{"formula": "Cu1 Ga4 In1 Se8", "sg": "P-42m, tetragonal", "xc": "PBEsol0", "calculated smallest direct gap [eV]": 1.920}
{"formula": "Cu2 In1 O4", "sg": "I4_1/a, tetragonal", "xc": "MACE-MPA-0 (machine-learned potential)", "elastic constant C44 [GPa]": 45.72, "Poisson's ratio (Hill average)": 0.332, "longitudinal speed of sound in a polycrystal [km/s]": 5.521, "transverse speed of sound in a polycrystal [km/s]": 2.771, "elastic Debye temperature [K]": 418.6}
{"formula": "Cs2 F6 Sn1", "sg": "Fm-3m, cubic", "xc": "PBEsol", "lowest optical phonon at the zone centre (negative if imaginary) [cm⁻¹]": 46.70}
{"formula": "Ba3 Ge2 Zn2", "sg": "Immm, orthorhombic", "xc": "r2SCAN", "volume [Å³/atom]": 31.0}